[r2SCAN+rVV10] ordered Cd0.875Zn0.125Te [F-43m]: splitting of the top two valence bands = 0.00 eV